Simulation summary

La3Zn3Ga8 [C2/m]; DFT (r2SCAN); E_f -0.53 eV/atom
C18H15NO3 [P-1, #2]; r²SCAN+rVV10; E_f -0.17 eV/atom
TbPdZn [P-62m, #189]; DFT (r2SCAN); E_f -0.78 eV/atom
Y3GeS2 [Immm]; DFT (r2SCAN); E_f -1.94 eV/atom
SrMgPdGa2 [Imm2]; DFT (r2SCAN); E_f -0.57 eV/atom
K3YOs2O9 [P-3m1]; DFT (r2SCAN); E_f -1.92 eV/atom
gibbsite Al(OH)3; r²SCAN+rVV10; E_f -1.92 eV/atom; vs experiment: formation enthalpy = -2576.5 kJ/mol for Al2O3(H2O)3 (bayerite, 298 K)
Sr2NiCu3Sn4 [P-4m2, #115]; DFT (r2SCAN); E_f -0.36 eV/atom